Calculated properties

crystal  space group  system  method  remark  surface energy σ [J/m2]
La2Hf2O7 pyrochlore  -  (111) face  r²SCAN  may be polar  1.57
ordered Zr2W1.5Mo1.5Re  R-3m, no. 166  (10-17) face  r²SCAN  -  3.06
BaSr16Zn7W8O48  P-1  (10-1) surface  r²SCAN  perhaps lowered by a distortion  0.98
Be2Ga2Al4O11  C2/c  (11-1) surface  r²SCAN  -  1.57
MnGa4  Im-3m, no. 229  (110) face  r²SCAN  -  1.31
La3SmNi4  Pmm2, no. 25  (001) face, non-spin-polarized  r²SCAN  -  0.59
Cs2UO4  Pnma, no. 62  (112) face  r2SCAN+rVV10  perhaps lowered by a distortion  0.38
LiMgCuAl  F-43m  (331) surface  r²SCAN  -  1.07
NaTl3Cr2V2Cl12  P1, no. 1  (1-10) face  r²SCAN  may be polar  0.12
K14Zn3As6O  R-3, no. 148  (0001) face, alternative slab cut  r2SCAN+rVV10  -  0.38
Li3TaTe4  P-43m, no. 215  (110) face  r2SCAN+rVV10  perhaps lowered by a distortion  0.30
CuBe3AlO5  P63mc, no. 186  (10-10) face  r²SCAN  may be polar  2.02
CsCaAlTe3  Cmcm, no. 63  (110) face  r2SCAN+rVV10  -  0.36
Rb2Na  P63/mmc, no. 194  (10-13) face  r2SCAN+rVV10  -  0.12
MgZr4Pt4Au2Pb4Sn  I-4, no. 82  (130) face  r2SCAN+rVV10  may be polar  1.52
WB2  Pmmn, no. 59  (001) face  r²SCAN  -  3.18